At the r2SCAN level, Co2MnIn in Fm-3m shows a density ρ of 8.67 g/cm3, an E<sub>coh</sub> per atom of 3.74 eV atom⁻¹ and a D(E<sub>F</sub>) of 0.41 per eV per atom.

According to anisotropic Eliashberg theory in PBEsol, BaSr<sub>2</sub>Ca in Fm-3m, cubic has an anisotropic Eliashberg T<sub>c</sub> of 0.0 K.

According to r2SCAN, CaCu2S2 in P-3m1 has a high-frequency relative permittivity of 7.44.

At the HSE06 level, KAcO<sub>2</sub> in R-3m, rhombohedral shows a calculated E<sub>g</sub> (direct) of 5.03 eV.

At the PBE level, Zr3CON in Imm2 shows a net magnetization of 0.0 μB per atom.

At the r2SCAN+rVV10 level, K<sub>2</sub>SiP<sub>2</sub> in Ibam, orthorhombic shows a pressure dependence of the mean index of refraction d⟨n⟩/dP of 11.94 10⁻³ per GPa, a maximum stress-optic coefficient of 28.46 per TPa, a maximum acousto-optical figure of merit n⁶p²/(ρv³) for longitudinal sound waves of 18 10⁻¹⁵ s³/kg and a maximum Brillouin figure of merit n⁷p²/(ρv) of 978.3 10⁻⁹ m² s/kg.

At the r2SCAN+rVV10 level, Cs<sub>2</sub>LuBrF<sub>4</sub> in P4/mmm, tetragonal shows a net magnetization of 0.0 μB per atom.

According to r2SCAN+U+rVV10, CsMnCrBr6 in R3 has a density ρ of 4.33 g/cm3 and an energy above the convex hull of competing phases of 155 meV/atom.

According to full matrix elements in PBEsol, on HSE06's bands, NaCl-type BaTe (carriers: electrons) has a μ<sub>e</sub> from full e–ph matrix elements of 58 cm²/Vs.

According to r2SCAN, Na<sub>5</sub>Mg<sub>2</sub>Sb<sub>6</sub> in P4mm, tetragonal (no spin) has a formation enthalpy of -0.4 eV atom⁻¹.

According to HSE06, CsLiH<sub>2</sub> in P4/mmm, tetragonal has a calculated E<sub>g</sub> (direct) of 1.48 eV.

At the r2SCAN level, Li2WO4 in I-42m shows a net magnetization of 0.0 μB per atom.

At the r2SCAN+rVV10 level, Ga2TeSe2 in Cc shows a calculated band-gap energy of 1.6 eV.

At the rev-vdW-DF2 level, LiB<sub>3</sub>N<sub>3</sub>Br in P-6, hexagonal shows an average volume per atom of 14 A^3/atom.

According to r2SCAN, thortveitite-type Mg<sub>2</sub>P<sub>2</sub>O<sub>7</sub> has a calculated band-gap energy of 6.3 eV.

At the r2SCAN level, LiMg<sub>2</sub>Zn<sub>3</sub> in P6<sub>3</sub>/mmc, hexagonal shows a solar absorptance α<sub>s</sub> (flat surface) of 21 %, a quasi-static Q<sub>LSPR</sub> (−ε<sub>1</sub>/ε<sub>2</sub>) at 300 nm of 2.53, an optical reflectance for 300 nm light of 80 %, a visible light transmission (VLT) at 10 nm film thickness of 14 % and a difference in reflectivity between polarization directions at a wavelength of 300 nm of 6 points.

At the r2SCAN level, Y<sub>2</sub>AgAu<sub>2</sub> in I4/mmm, tetragonal shows an average volume per atom of 22 A^3/atom.

According to r2SCAN, LiSc2NiC4 in Immm has an average volume per atom of 11 A^3/atom.

At the r2SCAN level, Li<sub>2</sub>BAsO<sub>4</sub> in Cc, monoclinic shows a formation enthalpy of -2.1 eV atom⁻¹.

At the PBEsol level, Ca<sub>2</sub>MgCd in P4/mmm, tetragonal (compare: mixture) shows an electronic band gap from the PBE functional revised for solids (PBEsol) of 0.00 eV.

According to r2SCAN+rVV10, AgNbCl<sub>6</sub> in R3, rhombohedral has a density ρ of 3.43 g/cm3, an energy above the convex hull of competing phases of 12 meV/atom and an E<sub>coh</sub> per atom of 3.57 eV atom⁻¹.

According to r2SCAN, of the electrons alone, at long wavelengths, Na<sub>2</sub>Pb<sub>2</sub>O<sub>3</sub> in I2<sub>1</sub>3, cubic has an index of refraction of 2.404 and a refractive index anisotropy (Δn) of 0.000.

At the r2SCAN+D4 level, ScSbO3 in R-3 shows a lowest zone-center optical phonon frequency of 140 cm⁻¹, a max. Gamma-point phonon frequency (incl. LO/TO splitting) of 764 cm⁻¹ and a lowest principal static relative permittivity of 6.36.

At the AMSET in r2SCAN with spin-orbit coupling level, K<sub>3</sub>Au<sub>3</sub>P<sub>2</sub> in R-3m, rhombohedral (temperature: 600, carriers: holes, doping: 19) shows an AMSET-predicted Seebeck coefficient α at n<sub>h</sub> = 10¹⁹ cm⁻³ and T = 600 K of 383 uV/K.

According to r2SCAN, from the optical spectrum, SrPd<sub>2</sub>Cd<sub>2</sub> in I4/mmm, tetragonal has a plasma frequency of the conduction electrons of 4.93 eV.

At the r2SCAN level, BN in P6<sub>3</sub>/mmc, hexagonal shows a low-frequency dielectric constant of 5. Experiment gives it a static permittivity of 4.4 (hexagonal, polycrystal, 293 K, BN ceramic, at 10 kHz).

According to HSE06, B4 MgS has a calculated band-gap energy of 4.6 eV.

According to r2SCAN+rVV10, orthorhombic Ca<sub>2</sub>Si has a net magnetization of 0.0 μB per atom.

At the PBE0 level, CsBiAsF<sub>7</sub> in P1, triclinic shows an average volume per atom of 21 A^3/atom.

According to a learned potential, harmonic, on a structure that the potential relaxed and DFT didn't, Sr2Y5As5 in I4/mmm (element: Sr) has a MLIP-predicted lowest ω<sub>opt</sub>(Γ) (< 0 if imaginary) of 30 cm⁻¹, a highest Γ-point phonon frequency without LO-TO splitting (machine-learning potential) of 214 cm⁻¹, a lowest phonon frequency at cell-doubling wavevectors from a machine-learning potential (negative if imaginary) of 12 cm⁻¹, a most negative phonon frequency (MLIP, 0 if no imaginary modes) of 0 cm⁻¹, a highest phonon frequency from a machine-learned interatomic potential of 220 cm⁻¹ and a ⟨ω<sub>ph</sub>⟩ (ML potential) of 142 cm⁻¹.

According to PBEsol, quasi-harmonic to first order, MnP-type PdGe in Pnma has a direction-averaged linear CTE at 300 K from PBEsol of 11.9 ×10⁻⁶ K⁻¹, a mean linear CTE (300–1000 K, PBEsol) of 12.4 ×10⁻⁶ K⁻¹ and a mode-averaged Grüneisen parameter at 300 K calculated with the PBEsol functional of 2.02.

According to PBEsol, Mg<sub>2</sub>IrH<sub>4</sub> in C2/m, monoclinic has an ω<sub>ln</sub> of 27.7 meV, a London magnetic penetration depth of the defect-free crystal of 64 nm, a ξ<sub>clean</sub> of 92 nm, a superconducting gap variation over the Fermi surface of 94 % and a λ⟨ω²⟩ of 1300 meV².